Formula, Symmetry, Functional, Remark, Result
monoclinic Cd2Hg2SeS3, No. 5, DFT (r2SCAN), -, directionally averaged hole effective mass (harmonic mean) 0.164 m0; highest zone-center phonon frequency of the computed cell 276.3 cm^-1; mixing enthalpy with respect to I-42d CdHgSe2 and I-42d CdHgS2 2.768 meV atom⁻¹
trigonal MgHgBe2Te4, No. 156, DFT (r2SCAN), -, directionally averaged hole effective mass (harmonic mean) 0.297 m0
monoclinic NaPSe3, No. 12, DFT (PBEsol), -, directionally averaged hole effective mass (harmonic mean) 0.484 m0
rhombohedral La3Au3SbAs2H3, No. 146, DFT (r2SCAN), -, directionally averaged hole effective mass (harmonic mean) 0.226 m0; highest zone-center phonon frequency of the computed cell 1310 cm^-1; mixing enthalpy with respect to P3m1 LaAuAsH and P3m1 LaAuSbH 3.331 meV atom⁻¹
tetragonal CsKHgO2, No. 107, DFT (PBEsol), -, directionally averaged hole effective mass (harmonic mean) 1.553 m0; arithmetic mean of the Voigt and Reuss shear moduli 9.60 GPa; E_Hill 25.70 GPa; c11 32.61 GPa; c12 15.29 GPa
monoclinic CsRbLi2Mg2O4, No. 8, DFT (r2SCAN), doubtful, directionally averaged hole effective mass (harmonic mean) 2.760 m0
LaYSe4, C2/m, DFT (LDA), doubtful, directionally averaged hole effective mass (harmonic mean) 0.848 m0
orthorhombic PbHg2ZnS4, No. 25, DFT (r2SCAN), doubtful, directionally averaged hole effective mass (harmonic mean) 0.708 m0
monoclinic yttrium(III) selenide (Y2Se3), No. 12, EV93, -, directionally averaged hole effective mass (harmonic mean) 0.580 m0
monoclinic Fr2Na3Br5, No. 12, DFT (r2SCAN), doubtful, directionally averaged hole effective mass (harmonic mean) 2.927 m0
trigonal LiLaTe2, No. 164, AM05, -, directionally averaged hole effective mass (harmonic mean) 0.428 m0
rhombohedral K4AgCl5, No. 166, DFT (r2SCAN), -, directionally averaged hole effective mass (harmonic mean) 2.488 m0
Pb5S3Se2, R-3m, optB88-vdW, doubtful, directionally averaged hole effective mass (harmonic mean) 0.149 m0
monoclinic K2PBr5, No. 5, DFT (LDA), -, directionally averaged hole effective mass (harmonic mean) 1.645 m0
rhombohedral CdZnAl4O8, No. 160, DFT (PBEsol), doubtful, directionally averaged hole effective mass (harmonic mean) 2.027 m0
cubic CsRbCdZnF6, No. 216, DFT (r2SCAN), doubtful, directionally averaged hole effective mass (harmonic mean) 1.104 m0
SiSnGe2O8, Imm2, DFT (PBEsol), -, directionally averaged hole effective mass (harmonic mean) 1.318 m0; arithmetic mean of the Voigt and Reuss shear moduli 122.9 GPa; E_Hill 312.8 GPa; Poisson's ratio νH in the Hill approximation 0.273; polycrystalline longitudinal sound velocity 8.103 km s⁻¹
Ga4GeSb2Te, I-42m, DFT (r2SCAN), -, directionally averaged hole effective mass (harmonic mean) 0.074 m0
NbPtTl, F-43m, DFT (LDA), -, directionally averaged hole effective mass (harmonic mean) 0.200 m0
trigonal NaLiBe2Sb2, No. 164, TASK, -, directionally averaged hole effective mass (harmonic mean) 0.308 m0
rhombohedral Pb6HgS6Se, No. 160, DFT (PBEsol), -, directionally averaged hole effective mass (harmonic mean) 0.628 m0
rhombohedral AuInS2, No. 166, rMGGAC, doubtful, directionally averaged hole effective mass (harmonic mean) 0.648 m0
CsRbAu2Cl2F4, Cm, DFT (PBEsol), doubtful, directionally averaged hole effective mass (harmonic mean) 3.109 m0
monoclinic PbZn3Se2STe, No. 8, PBEsol+D3, doubtful, directionally averaged hole effective mass (harmonic mean) 0.720 m0
monoclinic Ba4AsSe2Br, No. 10, DFT (LDA), -, directionally averaged hole effective mass (harmonic mean) 0.363 m0
tetragonal KCuCl2, No. 122, MS1, -, directionally averaged hole effective mass (harmonic mean) 2.208 m0
Ba4RhAsBr2, P2/m, EV93, doubtful, directionally averaged hole effective mass (harmonic mean) 1.390 m0
tetragonal ZnGa2SnAs4, No. 121, EV93, -, directionally averaged hole effective mass (harmonic mean) 0.109 m0
RbPbIrH6, P3m1, DFT (LDA), -, directionally averaged hole effective mass (harmonic mean) 1.199 m0
orthorhombic Mg3ZnS2Te2, No. 25, PBEsol+D3(BJ), doubtful, directionally averaged hole effective mass (harmonic mean) 0.729 m0
trigonal GaAlWO6, No. 163, DFT (PBEsol), -, directionally averaged hole effective mass (harmonic mean) 1.280 m0; arithmetic mean of the Voigt and Reuss shear moduli 99.92 GPa; E_Hill 257.3 GPa; c11 387.9 GPa; c12 152.8 GPa
orthorhombic YScIn2N4, No. 25, DFT (PBEsol), doubtful, directionally averaged hole effective mass (harmonic mean) 0.677 m0